Computed values

formula; space group; case; method; remark; result
TiBaGe; P4/nmm, no. 129; ε_biax = +1.6% in the (001) plane; SevenNet-l3i5 (machine-learned potential); -; "energy relative to the unstrained cell 2.192 meV/atom; mean in-plane stress, positive in tension 0.674 GPa"
ordered WS1.5Te0.5; Pmc21, no. 26; ε = -3.6% along [100], all other strain components zero; PBE+D3(BJ); -; "energy relative to the unstrained cell 18.95 meV/atom; uniaxial stress, positive in tension -9.094 GPa"
B1 aluminum nitride; -; ε_biax = +1.6% in the (111) plane; PBE+D4; -; "energy relative to the unstrained cell 9.273 meV/atom; mean in-plane stress, positive in tension 10.95 GPa"
ordered In0.6Ga0.4P; R3m, no. 160; ε_biax = -1.5% in the (0001) plane; GFN1-xTB (tight binding); -; "energy relative to the unstrained cell 4.676 meV/atom; mean in-plane stress, positive in tension -2.061 GPa"
CdZnS2; Cm; +5.4% shear strain between [100] and [010]; PET-OMat-S (machine-learned potential); -; "energy relative to the unstrained cell 4.364 meV/atom; shear stress 1.107 GPa"
Ag2PdSn; Pm; +1.6% uniaxial strain along [100]; MACE-MPA-0 (machine-learned potential); -; "energy relative to the unstrained cell 0.724 meV/atom; uniaxial stress, positive in tension 0.775 GPa"
sinoite (disilicon dinitride oxide); -; ε = +3% along [010], all other strain components zero; SevenNet-0 (machine-learned potential); -; "energy relative to the unstrained cell 8.737 meV/atom; uniaxial stress, positive in tension 7.682 GPa"
WHfO4; Cmmm; -2.4% biaxial strain in the (001) plane; MACE-MPA-0 (machine-learned potential); doubtful: it relaxed to a cell whose proportions differ from the given one's by over 8%; "energy relative to the unstrained cell 11.21 meV/atom; mean in-plane stress, positive in tension -6.108 GPa"
Ir2Al9; P21/c; -1.2% uniaxial strain along [001]; PET-OMat-S (machine-learned potential); -; "energy relative to the unstrained cell 1.269 meV/atom; uniaxial stress, positive in tension -2.100 GPa"
TaTi; Cmmm, no. 65; ε = +3% along [100], all other strain components zero; MACE-MPA-0 (machine-learned potential); -; "energy relative to the unstrained cell 3.934 meV/atom; uniaxial stress, positive in tension 2.525 GPa"
CdPbSe2; R-3m, no. 166; ε_biax = +3% in the (0001) plane; PBEsol; -; "energy relative to the unstrained cell 11.28 meV/atom; mean in-plane stress, positive in tension 2.399 GPa"
Ag5CuGaSn; Pmm2; +1.5% uniaxial strain along [100]; CHGNet 0.3.0 (machine-learned potential); -; "energy relative to the unstrained cell 0.310 meV/atom; uniaxial stress, positive in tension 0.380 GPa"
low quartz (silica); -; ε_biax = -1% in the (0001) plane; LAK; -; "energy relative to the unstrained cell 1.317 meV/atom; mean in-plane stress, positive in tension -1.052 GPa"
MnCaTe2; C2/m, no. 12; -0.75% axial strain in the [010] direction; SevenNet-l3i5 (machine-learned potential); -; "energy relative to the unstrained cell 0.259 meV/atom; uniaxial stress, positive in tension -0.383 GPa"
cubic cesium lead chloride; -; ε_biax = +1.6% in the (001) plane; SevenNet-0 (machine-learned potential); -; "energy relative to the unstrained cell 3.212 meV/atom; mean in-plane stress, positive in tension 0.817 GPa"
Ga2In2N3As; Pm, no. 6; -0.75% axial strain in the [100] direction; GFN1-xTB (tight binding); -; "energy relative to the unstrained cell 0.279 meV/atom; uniaxial stress, positive in tension -0.736 GPa"
ordered Bi2Se1.5Te1.5; Pm, no. 6; ε_biax = +1.5% in the (001) plane; PBE+D3(BJ); -; "energy relative to the unstrained cell 2.610 meV/atom; mean in-plane stress, positive in tension 0.894 GPa"
sphalerite zinc telluride; -; ε_biax = -2% in the (110) plane; PBEsol+D3(BJ); -; "energy relative to the unstrained cell 7.533 meV/atom; mean in-plane stress, positive in tension -2.096 GPa"
Nb2C; Pnma; -1.6% uniaxial strain along [010]; MACE-MPA-0 (machine-learned potential); -; "energy relative to the unstrained cell 2.661 meV/atom; uniaxial stress, positive in tension -3.850 GPa"
MgKAs; P4/nmm, no. 129; ε_biax = -3% in the (100) plane; PET-OMAD-S (machine-learned potential); -; "energy relative to the unstrained cell 10.16 meV/atom; mean in-plane stress, positive in tension -2.164 GPa"
CaCu5-type Co5La; P6/mmm, no. 191; ε_biax = +2.4% in the (11-20) plane; PET-OMat-S (machine-learned potential); -; "energy relative to the unstrained cell 2.993 meV/atom; mean in-plane stress, positive in tension 1.905 GPa"
Ti2ZrSr3O9; P-3m1, no. 164; ε_biax = +0.75% in the (11-20) plane; PBEsol; -; "energy relative to the unstrained cell 1.305 meV/atom; mean in-plane stress, positive in tension 2.448 GPa"
CdZnTe2; Pmn21; +2% biaxial strain in the (001) plane; MACE-MPA-0 (machine-learned potential); -; "energy relative to the unstrained cell 6.423 meV/atom; mean in-plane stress, positive in tension 1.508 GPa"
WAs2 (tungsten diarsenide); C2/m, no. 12; ε_biax = -1.6% in the (010) plane; PET-OMat-S (machine-learned potential); -; "energy relative to the unstrained cell 7.783 meV/atom; mean in-plane stress, positive in tension -4.568 GPa"